First-principles data

compound; space group; system; method; remark; result; measured
Be2GeSiN4; P21; -; hybrid DFT (HSE06); -; calculated electronic band gap 6.09 eV; -
211 MAX phase Hf2AlC; -; -; the Boltzmann equation for a metal (on r²SCAN's electron-phonon coupling, with PBEsol's spin-orbit correction); -; "electron λ_mfp (300 K, r2SCAN, any SOC correction applied) 11.0 nm; phonon-limited electrical resistivity at 300 K (r2SCAN, including any spin-orbit correction) 16.47 μΩ cm; r2SCAN square-wire resistivity ρ (w = 8 nm, T = 300 K, any SOC correction included) 22.1 μΩ cm; τ_Drude (300 K, r2SCAN, SOC-corrected where applicable) 16.7 fs; electrical resistivity anisotropy ratio (max/min) 4.37; intrinsic (phonon-limited) resistivity along the easy transport direction at 300 K 12.24 μΩ cm"; -
PbGa2O5; C2/c, #15; -; hybrid DFT (HSE06); -; total magnetic moment per atom 0.00 μB per atom; -
4H-silicon carbide; -; temperature: 300; Boltzmann equation in the hybrid HSE06; -; "average lattice thermal conductivity at 300 K from the Boltzmann transport equation (HSE06) 434.75 W/mK; phonon thermal conductivity κph in the direction where it is lowest, from the Boltzmann equation with HSE06 at 300 K 367.02 W/mK; κL anisotropy (max/min) at 300 K from the HSE06 phonon BTE 1.28; average phonon broadening relative to mode frequency at 300 K from the BTE with the HSE06 hybrid functional 0.12 %; relative coherence contribution to the lattice thermal conductivity at 300 K (BTE, HSE06) 0.08 %"; thermal conductivity = 4.9 W/(cm K), or 490 W/(m K) (4H, very high purity, lightly n-type)
β-FeB4O7; -; -; r²SCAN+U, with HSE06's ε∞; -; static k value 9.0; -
Gd5Sc3O12; P2_1/c, #14; -; DFT (r2SCAN); the magnetic order is undecided; "largest atomic magnetic moment 6.85 μ_B; saturation magnetization 0.31 T; min(E_non-FM) − EFM -2 meV per magnetic atom"; -
(100)-oriented SrOs3RhB4 surface; P-1, #2; -; DFT (r2SCAN); -; specific surface energy 2.04 J/m²; -
ZrZnGa4Al10; P4/mmm, #123; -; DFT (r2SCAN); -; bulk resistivity at room temperature 10.0 μΩ cm; -
CaScTe2; P-3m1, #164; -; DFT (r2SCAN); -; volume per atom 29.4 A^3/atom; -
Ba2SnWO6; R-3, #148; -; TASK; -; calculated Eg^dir − Eg (TASK) 0.00 eV; -
SnGeSeS; Pmc2_1, #26; -; r²SCAN+rVV10; -; bulk elastic modulus 31 GPa; -
(100)-oriented SrBi2O4 surface; C2/m, #12; -; r²SCAN+rVV10; -; ionization potential 4.82 eV; -
Tl3Al5As8; P-4; -; hybrid DFT (HSE06); -; calculated min. direct gap 1.20 eV; -
Ti10O13N3; Cmcm, #63; -; DFT (r2SCAN); -; bulk elastic modulus 196 GPa; -
Sc3Ti5C8; R-3m; -; isotropic Eliashberg theory in r²SCAN; -; isotropic Eliashberg Tc (r2SCAN) 0.4 K; -
TlCd4O4; I4/m; -; DFT (PBEsol); -; volume per atom 15.4 A^3/atom; -
Cu3Ta7O19; P6_3/m, #176; -; r²SCAN+U; -; formation energy from the elements -2.78 eV/atom; -
V2Cr2SiB6; Cmmm; -; linear response in PBEsol; -; λe-ph 0.24; -
BaTi5N6; P4/nmm; -; DFT (r2SCAN); -; "width of the hyperbolic energy window 0.48 eV; C* value in CIELAB colour space 22; L* 58; redness (a*) 21; b* color value (+ yellow, − blue) 6; minimum principal-axis plasma energy ħω_p,min 0.19 eV"; -
ζ-dimanganese nitride; -; -; r²SCAN, from the optical spectrum; -; free-carrier plasma frequency ωp 1.64 eV; -
Sc2Hf5O13; R3; -; hybrid DFT (HSE06); -; calculated min. direct gap 5.95 eV; -
LiNi2P2; I4/mmm, #139; -; DFT (r2SCAN); -; "ρph(300 K) along the best-conducting direction (r2SCAN) 18.59 μΩ cm; r2SCAN electrical resistivity anisotropy ratio (max/min) 1.20; ρph(77 K) from Ziman's formula with r2SCAN 2.74 μΩ cm; relative temperature coefficient of the electron-phonon resistivity, d(ln ρ)/dT, at 300 K 0.385 % per K; Drude mean free time of electrons at 300 K from the r2SCAN functional 11.4 fs; Drude plasma frequency calculated with r2SCAN 4.52 eV"; -
(10-11)-oriented LiPd2Be15 surface; P3m1, #156; -; DFT (r2SCAN); -; specific surface energy 2.10 J/m²; -
MoAlGe2; P4_2nm, #102; -; DFT (r2SCAN); -; "crystal density 5.87 g cm⁻³; cohesion energy 4.23 eV/atom; electronic density of states at the Fermi level N(EF) 0.071 per eV per atom"; -
MgAl4; I4/mmm, #139; -; DFT (r2SCAN); -; "crystal density 2.58 g cm⁻³; formation energy ΔEcp relative to the most competing phases 26 meV/atom; cohesion energy 3.20 eV/atom; electronic density of states at the Fermi level N(EF) 0.38 per eV per atom"; -
AlCr(BO3)2; R-3, #148; -; DFT (r2SCAN); -; volume per atom 8.3 A^3/atom; -
HfZrCu; Fmmm, #69; -; DFT (r2SCAN); the magnetic order is undecided; "largest atomic magnetic moment 0.07 μ_B; saturation magnetization 0.03 T; magnitude of the spin polarization at the Fermi level 3 %; min(E_non-FM) − EFM 1 meV per magnetic atom"; -
PtSb2Te5; R-3m, #166; -; hybrid DFT (HSE06); -; calculated electronic band gap 0.00 eV; -
SrMgO2; Pnma, #62; -; DFT (r2SCAN); -; "shear modulus of elasticity 47 GPa; elastic modulus (E) 113 GPa"; -
ZnGa2SnN4; P-42m; -; hybrid DFT (HSE06); -; "Nv*K* for holes (HSE06) 3.0; minimum effective mass of holes over all directions at the HSE06 level 0.73 mₑ; HSE06 hole effective mass along the heaviest direction 0.98 mₑ; HSE06 minimum direct VB1–VB2 splitting near the VBM 0.01 eV; assured p-type complexity factor at the HSE06 level 3.0; assured hole density-of-states effective mass (HSE06) 1.65 mₑ"; -
iron monoboride; Pnma, #62; -; DFT (PBEsol); -; total magnetic moment per atom 0.56 μB per atom; saturation moment per atom = 0.56 μB (FeB type, bulk magnetic measurements)
pyrite-type nickel diselenide; Pa-3, #205; -; hybrid DFT (HSE06); -; calculated electronic band gap 1.60 eV; -